Computed values

We ran PET-OMat-S (machine-learned potential) on Zr3GaC in Pm-3m and found that its energy of formation is -0.58 eV/atom. When Pd7Ge3Si in P-6m2 is calculated with GGA-PBEsol, the energy of formation is -0.44 eV/atom. We ran GGA-PBEsol on Ca2Ir4ZnGe3 in P-4m2 and found that its energy of formation is -0.59 eV/atom. We ran GGA-PBEsol on ZnCu2Ag in P4/mmm and found that its energy of formation is -0.01 eV/atom. When Rb2CaBr4 in I4/mmm is calculated with rMS-RPBEl, the energy of formation is -1.93 eV/atom. When Pt6Zn3Al2Ga in Cmmm is calculated with HSE, the energy of formation is -0.89 eV/atom. We ran r²SCAN on YAgSi in P63/mmc and found that its energy of formation is -0.61 eV/atom. When GeSi4C2 in R3m is calculated with r2SCAN+D3(BJ)-ATM (remark: doubtful: it includes the strain energy of another functional's geometry), the energy of formation is 0.30 eV/atom. When Ga3Al3N4Sb2 in P3m1 is calculated with r²SCAN, the energy of formation is -0.69 eV/atom. We ran PET-MAD-S 1.6 (machine-learned potential) on La4SbTe3 in Cmmm and found that its energy of formation is -1.80 eV/atom. When RuCo5Cu2 in P-6m2 is calculated with r²SCAN (remark: doubtful: it includes the strain energy of another functional's geometry), the energy of formation is 0.14 eV/atom. When Bi2YS4Cl in C2/m is calculated with PET-OMAD-S (machine-learned potential), the energy of formation is -1.05 eV/atom. When Pd6Se in R-3m is calculated with GGA-PBEsol, the energy of formation is -0.05 eV/atom. When K2NiBr4 in I4/mmm is calculated with HSE (remark: doubtful: it includes the strain energy of another functional's geometry), the energy of formation is -1.48 eV/atom. We ran PET-OMAD-S (machine-learned potential) on SnHfS3Te in P3m1 (remark: doubtful: it includes the strain energy of another functional's geometry) and found that its energy of formation is -0.88 eV/atom. We ran SevenNet-l3i5 (machine-learned potential) on Ta2CdBr6 in C2/m (remark: doubtful: it includes the strain energy of another functional's geometry) and found that its energy of formation is -0.75 eV/atom.